amorphous In-Ga-Zn oxide (In:Ga:Zn = 1:4:1), In atom (with a share of the trapped electrons; neighbours O at 2.08, 2.11, 2.26 and 2.34 Å; nearest metal Ga at 2.62 Å; 5.64 Å from the defect) at interstitial H (charge -1; as a hydroxyl; nearest metals Zn at 2.4 Å, Ga at 2.4 Å, Ga at 2.4 Å, Ga at 2.5 Å and Ga at 2.7 Å) / LAK on r2SCAN geometries (remark: such values missed their lab check, which had only other elements; a learned potential made the glass; metals trap two of the electrons, and in HSE06 such forms are almost never as stable as charge +1; includes a lasting rearrangement of the glass) / ¹¹⁵In quadrupole coupling C_Q (eQV_zz/h): -324 MHz / quadrupole asymmetry parameter η: 0.76
HfZrO4 (space group Pc), Mg on Hf's site next to interstitial H, polar orthorhombic phase, Hf and Zr in alternate (001) planes, charge 0, spin 1/2, about C1 symmetry, nucleus: Zr with 7 O at 2.02 to 2.28 Å, 2.27 Å from the atom with the most spin / r2SCAN on HSE06 geometries (remark: this charge is never the stable one; the isotropic part is numerically unsure by about 3 MHz; the isotropic part lacks core polarization; in a test radical the isotropic part was over 25% off the all-electron value) / isotropic hyperfine parameter a for zirconium-91: 7.73 MHz
one CO molecule on a free-standing h-BN sheet one atomic layer thick with a hole made by removing 16 atoms in four pyrene-fused rings, its 10 edge atoms each bearing a single H, at the top of the barrier to passing through, sides of the relaxed defect inequivalent, one called upper / r2SCAN+rVV10 / ω_max of the guest (harmonic, fixed sheet): 2183 cm⁻¹
reaction Ru(cymene)(tmm)* + O* → Ru(cyclo[C(CH(CH3)2)CHCHC(CH2)CHCH])(tmm)* + OH* on Ru(0001) precovered with 5.0 O per nm², 1.59 nm² cell, cymene: p-cymene, tmm: trimethylenemethane / harmonic transition-state theory on rev-vdW-DF2 (remark: this method missed its lab check on clean surfaces' barriers; may be too fast, as any rise to the separated fragments isn't counted) / common logarithm of the rate constant of the forward reaction in s⁻¹ per site, at 200 °C and unit coverages: 1.7 / common logarithm of the rate constant of the forward reaction in s⁻¹ per site, at 300 °C and unit coverages: 3.7 / common logarithm of the rate constant of the forward reaction in s⁻¹ per site, at 400 °C and unit coverages: 5.1
β-Si3N4(0001) surface with 6.0 F atoms and 6.0 NH groups per nm², etch step (*N)2(*NH)SiF + HF(g) + NH3(g) → (*N)(*NH)SiF2 + *NH + NH3(g) (HF breaking the Si-N back bond (to *N), with NH3 as the proton's relay), in-plane cell area of 1.50 nm² / r2SCAN+rVV10 (remark: this method missed its lab check on barriers; a better way to the gas may need less) / ΔE_overall (maximum of later-state minus earlier-state energy, incl. desorption): 1.28 eV
ZB InP, antisite indium on the phosphorus sublattice, charge 0, spin 1, about C3v symmetry, nucleus: In with 4 P at 2.55 to 2.56 Å, 6.48 Å from the atom with the most spin, mean of 6 alike / r2SCAN on HSE06 geometries (remark: the isotropic part lacks core polarization; in a test radical the isotropic part was over 25% off the all-electron value) / ¹¹⁵In isotropic hyperfine constant: 27.8 MHz / anisotropic ¹¹⁵In hyperfine interaction constant b (A∥ = a + 2b): 3.86 MHz
dissociation of adsorbed SiH3CH3 into adsorbed SiH2CH3 and adsorbed H on the Si-terminated (111) surface of CoSi2 precovered with 4.0 cyclopentadienyl (Cp) per nm², A = 1.49 nm² / RPBE//rev-vdW-DF2 (remark: the layer has a lower arrangement that the search missed; the barrier may be too high, as the path starts above the reactants' lowest state; the saddle is mainly another motion than the bond's breaking; the clean surface's cell may differ in width; it binds differently on the clean surface) / TS energy shift, covered minus clean surface, gas-referenced: 1.41 eV
bare Rh(111) slab, W atom (in Cl4W; bonded to 4 Cl, and to 3 Rh of the surface) of the adsorbed product of the step WCl5 → WCl4* + Cl*, at a coverage of 1.01/nm² / r2SCAN+rVV10 (remark: the product may have lower forms) / shortest W–Cl bond length: 2.29 Å / longest W–Cl bond length: 2.45 Å / shortest W–Rh bond length to the surface: 2.29 Å / d_max(W–Rh_surf): 2.74 Å / vertical distance above the highest heavy atom of the adsorbate-free surface: 2.1 Å
InAlP2 (P-4m2) with Be on 3.12% of the Al sites (3.4×10²⁰ cm⁻³), ordered alloy, periodic array of neutral dopants, at the undoped r2SCAN lattice, no spin-orbit coupling / LAK on r2SCAN geometries (remark: not checked against measurements) / hole Fermi energy measured down from the top of the valence band: 0.139 eV / EC − EF: 2.443 eV
gas-phase dissociative electron attachment e⁻ + ScEt2(NH2) → ScEt(NH2)⁻ + C2H5 / CCSD(T)//ωB97X-D3(BJ) (remark: not checked against measurements) / thermochemical onset at 0 K: 2.06 eV
(001)-oriented polar orthorhombic ZrO2 (space group Pca2_1) between short-circuited (110)-oriented tungsten electrodes, 8 cation planes thick, bcc W strained to fit the film, abrupt single-domain model, polarization counted from cubic fluorite, with 1/2 O removed and 1/2 N added for each outermost cation at its top interface / r2SCAN+rVV10 (remark: not checked against measurements; such voltages were far off in lab checks, mostly with the wrong sign) / built-in potential at zero displacement field (top minus bottom electron barrier): -0.31 V
amorphous Ga-Zn oxide (Ga:Zn = 1:1), Ga atom (bonded to 5 O; 3.98 Å from the defect) at an O vacancy holding two H (charge +2; as one H on metal and a hydroxyl; the missing O was bonded to 2 Ga and 1 Zn; nearest metals Ga at 1.7 Å, Ga at 1.9 Å, Zn at 2.3 Å, Zn at 2.7 Å and Ga at 3.4 Å) / r²SCAN (remark: not checked against measurements; a learned potential made the glass; without the cell's charged background, about 0.2 eV higher per unit of positive charge; with the core hole its sign may differ) / ΔEB(Ga 1s, initial state) with respect to the pristine-film Ga average: 0.10 eV / initial-state ΔBE(Ga 1s) vs. the same atom without the defect: 0.19 eV
OH/H-terminated Si0.5Ge0.5(100), OH on the dimer Si and H on the dimer Ge, alternating sides along the row, reaction O-H* + ZnEt2 → O-ZnEt* + C2H6 (first ligand exchange), surface supercell of 1.22 nm² / HSE06-D3(BJ)//r2SCAN+rVV10 (remark: r2SCAN+rVV10 missed its lab check on barriers; one random arrangement of the alloy) / activation energy from the adsorbed state: 0.84 eV / TS energy vs. separated reactants: -0.01 eV / Eb,rev referenced to the adsorbed products: 1.71 eV / ΔE‡_overall, largest rise from any state to a subsequent one, desorption step included: 0.84 eV
bare monoclinic ZrO2(-111), reaction Zr(NMe2)4 → Zr(NMe2)3* + NMe2* (dissociative adsorption), 1.33 nm² cell / r2SCAN+rVV10 (remark: other bonds change too; the saddle covers only a later part of the step; charges from the smooth valence density) / total Bader charge of the atoms that came from the gas, at the transition state: 0.05 e
Ti(OiPr)4 adsorbed on bare Al(111), adsorbed without dissociation, 0.69/nm² / r2SCAN+rVV10 / shortest Ti(adsorbate)-Al(surface) bond length: 2.98 Å / shortest O(adsorbate)-Al(surface) bond length: 1.85 Å / largest Ti-O bond length change upon adsorption: 0.276 Å / largest C-O bond length change upon adsorption: 0.045 Å
gaseous GaCl(NEtMe), name: chloro(ethylmethylamido)gallium / G0W0@ωB97X-D3(BJ)//ωB97X-D3(BJ) (remark: not checked against measurements) / ionization energy of occupied level 19, counted from the highest, degenerate levels grouped: 24.4 eV / ionization energy of occupied level 20, counted from the highest, degenerate levels grouped: 26.4 eV / ionization energy of occupied level 21, counted from the highest, degenerate levels grouped: 26.5 eV / ionization energy of occupied level 22, counted from the highest, degenerate levels grouped: 27.8 eV
single Os adatom on clean RuAl(110) / RPBE (remark: the same calculation in r2SCAN+rVV10 missed its lab check on barriers) / adatom migration barrier for hopping in the most favorable direction: 0.981 eV
adsorbed MoF5 on tetragonal MoSi2(112) (Si termination, 5.6 I/nm² preadsorbed), A = 1.24 nm² / rev-vdW-DF2 (remark: this method missed its lab check on clean surfaces; the surface itself rearranges; the layer rearranges into a higher form than its reference, and a lower one may exist; the search may have missed a lower arrangement of the layer) / energy of adsorption (negative = exothermic): -0.98 eV
electron-induced gas-phase heterolytic cleavage of WF5(NiPr2) to WF5⁻ and NiPr2⁺ with rearrangement of the cation / r2SCAN-D4//ωB97X-D3(BJ) (remark: not checked against measurements) / thermochemical onset at 0 K: 5.79 eV
romarchite (SnO), oxygen vacancy, spin magnetic moments of 0 and 1 μB in charge states +2 and +1, respectively / DD-r2SCAN (remark: one charge is never the lowest (negative U)) / configuration coordinate displacement ΔQ for the +2/+1 transition: 4.44 amu^½ Å / largest atomic displacement between the +2 and +1 charge states: 0.24 Å
F-covered Si(110) with one adatom bound to each topmost Si, etch step (*Si)(*SiF)SiF2 + HCl(g) → (*Si)SiClF2 + *SiHF (HCl breaking the Si-Si chain bond; once the site has reacted with 1 F2), in-plane cell area of 1.25 nm² / transition-state theory on rev-vdW-DF2//r2SCAN+rVV10 (remark: r2SCAN+rVV10 missed its lab check on barriers) / log10 reaction rate (s⁻¹ per free site, from gas, 1 Torr, 25 °C): -19.7 / log10 reaction rate (s⁻¹ per free site, from gas, 1 Torr, 250 °C): -10.2 / log10 reaction rate (s⁻¹ per free site, from gas, 1 Torr, 600 °C): -5.0 / decadic logarithm of the barrier-crossing rate constant in s⁻¹ from the adsorbed state at 25 °C: -13.9 / decadic logarithm of the barrier-crossing rate constant in s⁻¹ from the adsorbed state at 250 °C: -3.0
fluorinated rutile SnO2 (110) facet with 9.3 × 10¹⁴ F atoms/cm², ligand transfer F* + HCl → Cl* + HF, which hands Cl to a top Sn atom (originally bonded to 5 O and 1 F), cell area 1.29 nm² / transition-state theory on r2SCAN+rVV10 (remark: this method missed its lab check on barriers; sensitive to the slab's thickness) / log10 of the rate per empty site in s⁻¹ for gas-phase reactant at 1 Torr crossing the barrier at 150 °C: -3.9 / log10 of the rate per empty site in s⁻¹ for gas-phase reactant at 1 Torr crossing the barrier at 250 °C: -2.7 / log10 of the rate per empty site in s⁻¹ for gas-phase reactant at 1 Torr crossing the barrier at 350 °C: -1.9 / common logarithm of the elementary-step rate constant in s⁻¹ at 150 °C, referenced to the adsorbed state: 1.6 / common logarithm of the elementary-step rate constant in s⁻¹ at 250 °C, referenced to the adsorbed state: 3.4 / common logarithm of the elementary-step rate constant in s⁻¹ at 350 °C, referenced to the adsorbed state: 4.6
amorphous Si40C44H60 (SiC:H, [H] = 42 at.%), reaction Si-H + HBr → Si-Br + H2 of one molecule with one Si-H bond, attack at Si bearing 1 H and 3 C, leaving H attached to 1 Si, one 1.48 Å bond chosen as representative / rev-vdW-DF2 on r2SCAN+rVV10 geometries (remark: not checked against measurements; the glass is a bond-switching model) / pre-reactive complex energy relative to the separated reactants (free molecule and empty glass): 0.60 eV
In and La co-doped wurtzite AlN (16.7% and 16.7% of cation sites, respectively), σ = 0, Al32In8La8N48 SQS (one configuration), homogeneous P reversal, wurtzite → h-BN-like → inverted wurtzite / r2SCAN+rVV10 / mean anion displacement between the two polarization states, relative to the cations: 1.249 Å / path-averaged effective charge of an anion: -2.96 e